DFT results

Crystal  Symmetry  Method  Result
AcNpO8Pa2  I-4m2  r2SCAN meta-GGA  sizes of spin moments (with spin-orbit coupling, Np) 3.08 μB
B2 RhYb  -  r2SCAN meta-GGA  bulk modulus 109 GPa